{"compound": "Ag5RbSe3", "space_group": "P4/nbm, #125", "system": "r2SCAN-relaxed structure", "method": "LAK + Boltzmann transport with a constant mean free path", "remark": "the same calculation in r2SCAN missed its lab check; its Fermi surface is small, so slight doping could change this greatly; so anisotropic that a polycrystal's value can lie far from the mean", "apparent carrier concentration from the magnitude of the mean Hall coefficient at 295 K [×10²² cm⁻³]": 0.00407, "Hall-effect mobility at 295 K per nm of carrier mean free path [cm²/Vs]": 9.87}
{"compound": "reaction C2H2* → 2 CH* on Ni-terminated δ-Ni2Si(100) (axes b < a < c)", "method": "RPBE//rev-vdW-DF2", "remark": "not checked against measurements", "reaction energy E_rxn, non-interacting separate adsorbates [eV]": 0.87}
{"compound": "single Cu adatom on clean TaC(100)", "method": "RPBE", "remark": "the same calculation in r2SCAN+rVV10 missed its lab check on metal adatoms", "Ead, free-atom reference (negative for exothermic adsorption) [eV]": -1.754}
{"compound": "two-atom system of uncharged Si and Lu in free space", "system": "lowest state found, impact parameter b = 0, vs. Ecm", "method": "scalar-relativistic r2SCAN", "remark": "not checked against measurements", "r_min(E = 1000 eV) [angstrom]": 0.556, "r_min(E = 3000 eV) [angstrom]": 0.3873}
{"compound": "amorphous In-Ga oxide (In:Ga = 1:1)", "system": "Ga atom (with a share of the trapped electrons; neighbours O at 1.86, 1.88 and 2.01 Å; nearest metal In at 2.70 Å; 1.6 Å from the defect) at an O vacancy (charge 0; the missing O was bonded to 1 In and 2 Ga; nearest metals Ga at 1.6 Å, In at 1.6 Å, Ga at 2.7 Å, Ga at 3.0 Å and In at 3.2 Å)", "method": "HSE06 ΔSCF on r2SCAN geometries", "remark": "not checked against measurements; a learned potential made the glass", "ΔEB(Ga 2p) with respect to the pristine-film Ga average [eV]": -1.11}
{"compound": "the reaction C2H5* → C2H4* + H* on Al-terminated θ-CuAl2(001) precovered with 10.9 O per nm²", "system": "1.46 nm² cell", "method": "RPBE//rev-vdW-DF2", "remark": "the surface itself rearranges; an adsorbed state may be short-lived; the layer has a lower arrangement that the search missed; may include a further rebuilding of the surface", "activation energy from the adsorbed reactant [eV]": 1.57}
{"compound": "reaction Ta((CH3)3CNH)N* → TaN* + (CH3)3CNH* on N-terminated ε-TaN(10-11)", "method": "rev-vdW-DF2", "remark": "an earlier saddle may be higher", "TS Ta···C distance (bond cleavage) [angstrom]": 5.16, "modulus of the imaginary harmonic frequency of the transition structure on a rigid slab [cm^-1]": 105, "Bader charge on the adsorbate in the transition state (net) [e]": -0.35, "ZPE(TS) − ZPE(reactant state) [eV]": -0.01}
{"compound": "MoP2", "space_group": "Cmc21, #36", "system": "crystal structure from r2SCAN, cell edges a, c, b in order of increasing length", "method": "PBEsol + Boltzmann transport with a constant mean free path", "remark": "the same calculation in r2SCAN missed its lab check; a component's sign depends on the scattering that is assumed; so anisotropic that a polycrystal's value can lie far from the mean", "ordinary RH (B ∥ a, B → 0, 295 K) [×10⁻¹⁰ m³/C]": -12.9, "normal Hall coefficient at 295 K (low field along b, negative for n-type conduction) [×10⁻¹⁰ m³/C]": 6.32, "normal Hall coefficient at 295 K in a weak magnetic field parallel to c (negative for n-type conduction) [×10⁻¹⁰ m³/C]": -19.6, "direction-averaged initial slope dρ_H/dB of the ordinary Hall resistivity at 295 K (negative if electron-like) [×10⁻¹⁰ m³/C]": -8.73}
{"compound": "one Mo atom on defect-free freestanding single-layer 1H-MoS2", "method": "rev-vdW-DF2 on r2SCAN+rVV10 geometries", "remark": "not checked against measurements; the saddle is unconfirmed; assumes that the spin changes freely; a lower state that displaces an atom of the sheet isn't counted", "penetration barrier through the sheet from the most stable site [eV]": 2.63}
{"compound": "wurtzite GaN alloyed with Zn and Nb at 25% and 12.5% of the cation sites, respectively", "system": "fully relaxed, single Ga30Zn12Nb6N48 SQS, single domain", "method": "LDA", "remark": "the same calculation in r2SCAN+rVV10 missed its lab check", "piezoelectric tensor component d33 [pm/V]": 5.8, "piezoelectric tensor component d31 [pm/V]": -2.5, "piezoelectric tensor component d15 [pm/V]": -3.2, "d33,f (clamped film, along c) [pm/V]": 3.94}
{"compound": "ZrO2:Co (Pca2₁, 6.25% cation-site substitution, 3.12% of O sites vacant for charge balance)", "system": "σ = 0, Zr30Co2O62 SQS (one configuration), homogeneous P reversal through P4_2/nmc", "method": "PBEsol", "remark": "not checked against measurements", "energy difference between the reversed and initial states at fixed dopant positions [meV per formula unit]": 14.6, "c-axis spontaneous polarization, half the polarization change on switching [μC/cm2]": 45.5}
{"compound": "AlRu", "space_group": "Pm-3m, #221", "system": "freestanding [110]-oriented nanowire, 0.98 nm in diameter,, 24 atoms per unit cell, composition Al12Ru12", "method": "r²SCAN", "remark": "magnetic here, unlike the bulk, perhaps spuriously", "highest atom-resolved magnetic moment [Bohr magnetons]": 1.12, "lowest signed atom-resolved magnetic moment (positive along the largest moment) [Bohr magnetons]": -0.02, "signed sum of atomic magnetic moments in the 24-atom cell [Bohr magnetons]": 6.34}
{"compound": "AsGa", "system": "P replacing Ga, charge +1, spin 1/2, about C3v symmetry, nucleus: Ga with 4 As at 2.44 to 2.49 Å, 2.49 Å from the atom with the most spin, mean of 3 alike", "method": "PBEsol on HSE06 geometries", "remark": "rough, as it's sensitive to the k-mesh; the isotropic part lacks core polarization", "A_iso(⁶⁹Ga) [MHz]": -11.6, "b(⁶⁹Ga) (axial hf term, A∥ = a + 2b) [MHz]": 0.38}
{"compound": "amorphous indium gallium zinc oxide with an atomic ratio of In:Ga:Zn = 1:2:1", "system": "O atom (of a hydroxyl; neighbours Ga at 2.15 Å (which has 5 O), In at 2.19 Å (6 O), In at 2.27 Å (3 O); H at 0.969 Å; 0.97 Å from the defect) at interstitial H (charge -1; as a hydroxyl; nearest metals In at 2.6 Å, Ga at 2.6 Å, In at 2.6 Å, Ga at 2.9 Å and Ga at 3.3 Å)", "method": "LAK on r2SCAN geometries", "remark": "such values missed their lab check; a learned potential made the glass; metals trap two of the electrons, and in HSE06 such forms are almost never as stable as charge +1; includes a lasting rearrangement of the glass", "¹⁷O quadrupole coupling C_Q (eQV_zz/h) [MHz]": -6.14, "EFG asymmetry parameter η": 0.26}
{"compound": "surface reaction SiF2CH3* → SiFCH3* + F* on the Si-terminated MnP-type RhSi(011) surface (axes b < a < c)", "method": "harmonic transition-state theory on rev-vdW-DF2", "remark": "this method missed its lab check on barriers; the saddle has no imaginary mode on a rigid slab", "log10 k_fwd (s⁻¹) at 200 °C": 11.8, "log10 k_fwd (s⁻¹) at 300 °C": 11.9, "log10 k_fwd (s⁻¹) at 400 °C": 11.9, "log10 of the reverse rate constant in s⁻¹ at 300 °C, per site at unit coverages": 7.8}
{"compound": "the reaction Ti(CH2)* → Ti* + CH2* on Si-terminated C49-TiSi2(021) (axes a < c < b)", "method": "RPBE//rev-vdW-DF2", "remark": "this method puts whole depositions too far uphill", "reaction energy E_rxn, non-interacting separate adsorbates [eV]": -0.14}
{"compound": "amorphous In-Zn oxide (In:Zn = 1:3)", "system": "O atom (bonded to 1 In and 3 Zn; 2.74 Å from the defect) at interstitial H (charge +1; as a hydroxyl; nearest metals Zn at 2.5 Å, Zn at 2.5 Å, Zn at 2.6 Å, Zn at 2.6 Å and Zn at 2.6 Å)", "method": "LAK on r2SCAN geometries", "remark": "such values missed their lab check; a learned potential made the glass; includes a lasting rearrangement of the glass", "¹⁷O quadrupole coupling C_Q (eQV_zz/h) [MHz]": -2.84}
{"compound": "Si4O5N2 glass", "system": "reaction Si-O + H2O → Si-OH + H-O of one molecule with one Si-O bond, for one 1.65 Å Si–O bond selected for low transition-state energy, attacked Si coordinated by 2 O and 2 N, leaving O by 2 Si, Si–O–Si angle 91°", "method": "rev-vdW-DF2 on r2SCAN+rVV10 geometries", "remark": "the same calculation in r2SCAN+rVV10 missed its lab check on reaction energies; a learned potential made the glass", "overall reaction energy from the free gas molecule and guest-free glass to the product (negative if downhill) [eV]": -0.96}
{"compound": "InGaZnO4 in the amorphous phase", "system": "Ga atom (with a share of the trapped electrons; neighbours O at 1.86, 1.89 and 1.91 Å; nearest metal Ga at 2.53 Å; 1.38 Å from the defect) at an O vacancy (charge 0; the missing O was bonded to 2 Ga and 1 Zn; nearest metals Ga at 1.4 Å, Ga at 1.5 Å, Zn at 2.8 Å, In at 2.9 Å and In at 3.4 Å)", "method": "r²SCAN", "remark": "such values missed their lab check; a learned potential made the glass; includes a lasting rearrangement of the glass", "⁷¹Ga quadrupolar coupling constant C_Q [MHz]": -16.0, "EFG asymmetry parameter η": 0.48}
{"compound": "dissociation of adsorbed CHCCCH into adsorbed CHCCC and H on Mo(321)", "method": "rev-vdW-DF2", "remark": "this method missed its lab check", "activation energy from the adsorbed reactant [eV]": 0.61, "ETS relative to the gas-phase reactant [eV]": -5.09}
{"compound": "the reaction SiC* → C* + Si* on Rh(211)", "method": "harmonic transition-state theory on optB88-vdW//rev-vdW-DF2", "remark": "the same calculation in rev-vdW-DF2 missed its lab check on barriers", "log10 k_fwd (s⁻¹) at 200 °C": 8.7, "log10 k_fwd (s⁻¹) at 300 °C": 9.5, "log10 k_fwd (s⁻¹) at 400 °C": 10.1, "log10 of the reverse rate constant in s⁻¹ at 300 °C, per site at unit coverages": 1.2}
{"compound": "amorphous indium gallium zinc oxide with an atomic ratio of In:Ga:Zn = 10:1:1", "system": "In atom (bonded to 5 O; 2.83 Å from the defect) at an O vacancy holding one H (charge -1; as H on metal; the missing O was bonded to 2 In and 1 Ga; nearest metals Ga at 2.0 Å, In at 2.7 Å, In at 3.0 Å, In at 3.1 Å and In at 3.4 Å)", "method": "r²SCAN", "remark": "such values missed their lab check, which had only other elements; a learned potential made the glass; it may ionize in a larger cell; metals trap two of the electrons, and in HSE06 such forms are almost never as stable as charge +1; includes a lasting rearrangement of the glass", "C_Q (e²qQ/h) of ¹¹⁵In [MHz]": -183, "EFG asymmetry parameter η": 0.80}
{"compound": "amorphous In-Zn-O with In:Zn = 1:1", "system": "In atom (neighbours O at 2.05, 2.07, 2.09 and 2.13 Å; nearest metal In at 3.11 Å; 2.18 Å from the defect) at an O vacancy (charge +1; the missing O was bonded to 3 In; nearest metals In at 2.2 Å, In at 2.2 Å, In at 2.4 Å, Zn at 3.2 Å and Zn at 3.4 Å)", "method": "HSE06 on r2SCAN geometries", "remark": "not checked against measurements; a learned potential made the glass; it may ionize in a larger cell; this method's Ga and In couplings were 30 to 70% too small in two measured radicals; the isotropic part lacks core polarization; this form is never the stable one in HSE06", "isotropic hyperfine constant A_iso of ¹¹⁵In [MHz]": 1252, "¹¹⁵In hyperfine coupling tensor principal component (smallest in magnitude) [MHz]": 1209, "principal value of A(¹¹⁵In) with the second-largest magnitude [MHz]": 1215, "principal value of A(¹¹⁵In) with the largest magnitude [MHz]": 1331}
{"compound": "antipolar Pbca polymorph of Hf0.5Zr0.5O2 containing 6.25% scandium in its cation sublattice and 3.12% fluorine in its anion sublattice", "system": "0 GPa, Hf15Zr15Sc2O62F2 quasirandom supercell, single configuration", "method": "LDA", "remark": "not checked against measurements", "smallest pseudocubic lattice constant [angstrom]": 4.966, "intermediate pseudocubic lattice parameter [angstrom]": 5.021, "longest cell edge in the pseudocubic setting [angstrom]": 5.189}
{"compound": "an O vacancy in amorphous In-Zn oxide (In:Zn = 2:1)", "system": "168-atom sample no. 6, Fermi level at the conduction band minimum, against ½O2", "method": "HSE06", "remark": "a learned potential made the glass; not checked against measurements", "formation plus migration energy for long-range diffusion, from the lowest-energy site, charge state +2 [eV]": 2.49}
{"compound": "amorphous indium gallium zinc oxide with an atomic ratio of In:Ga:Zn = 3:1:2", "system": "In atom (bonded to 6 O at 2.10 to 2.31 Å), non-defective cell, melt-quench realization 5", "method": "LAK on r2SCAN geometries", "remark": "such values missed their lab check, which had only other elements; a learned potential made the glass", "C_Q (e²qQ/h) of ¹¹⁵In [MHz]": 208}
{"compound": "W in place of Hf at the 180° domain wall on (010) in polar orthorhombic (Pca21) HfO2", "system": "with the tetragonal pattern reversed and the polar layers in register, which is locally Pbca, charge +2, defect at (0, 0, 0) of the non-polar parent's cell, one defect per 106 Å² of wall, wall moving with oxygen crossing the cation plane", "method": "r2SCAN+rVV10", "remark": "not checked against measurements; uncorrected for its images' field, which can attract the wall", "domain-wall step barrier through the defect, easier direction [eV]": 1.578, "barrier to the wall stepping through the defect in the less favorable direction [eV]": 1.593, "highest overall energy barrier for domain-wall motion past the defect in the easier direction [eV]": 1.788, "maximum cumulative energy rise as the domain wall passes the defect, harder direction [eV]": 1.788}
{"compound": "wurtzite GaN with Sc on 50% of the cation sites", "system": "(0001) film at -1% biaxial strain, one quasi-random Ga24Sc24N48 cell", "method": "LDA", "remark": "the same calculation in HSE06 missed its lab check", "calculated VBM–CBM gap (counting any defect levels) [eV]": 2.89}
{"compound": "Ti", "space_group": "P63/mmc, #194", "system": "interstitial Si diffusion", "method": "optB86b-vdW on r2SCAN geometries", "remark": "not checked against measurements; activation energies built on it missed their lab check", "migration barrier in all three dimensions [eV]": 0.18}
{"compound": "thermal ABC-type ALD of MoSi2 (A = Mo(CO)6, B = Si2Cl6, C = H2) on Si-terminated tetragonal MoSi2(112)", "system": "doses: 10 Pa for 2 s then 100 Pa for 10 s then 100 Pa for 10 s, with 5 s purges", "method": "a mean-field microkinetic model on optB88-vdW//rev-vdW-DF2 (worse than guessing on published processes)", "remark": "this model missed its lab check; the model has no sink for the precursor's carbon, so any that stays limits growth; no growth of MoSi2; that may be false, as this functional puts deposition too far uphill; not yet steady", "net Mo gain per ALD cycle at a substrate temperature of 300 °C [atoms/nm²]": 0.017, "net Si gain per ALD cycle at a substrate temperature of 300 °C [atoms/nm²]": 0.0059}
{"compound": "gas-phase reaction Si(OiPr)4 + HF → SiF(OiPr)3 + iPrOH", "method": "transition-state theory on r2SCAN-D4//PBE0-D3(BJ)", "remark": "not checked against measurements; the barrier from the reactants' complex may be much higher", "log10(k_obs/s⁻¹) under pseudo-first-order conditions, 100 Pa co-reactant, 200 °C": -2.2, "log10(k_obs/s⁻¹) under pseudo-first-order conditions, 100 Pa co-reactant, 300 °C": -1.4, "log10(k_obs/s⁻¹) under pseudo-first-order conditions, 100 Pa co-reactant, 400 °C": -0.8}
{"compound": "Ca-doped tetragonal (P42/nmc) ZrO2 with Ca on 3.12% of cation sites and compensating vacancies on 1.56% of O sites", "system": "0 GPa, Zr31CaO63 quasirandom supercell, single configuration", "method": "r2SCAN+rVV10", "remark": "not checked against measurements", "smallest pseudocubic lattice constant [angstrom]": 5.091, "intermediate pseudocubic lattice parameter [angstrom]": 5.091, "longest cell edge in the pseudocubic setting [angstrom]": 5.190}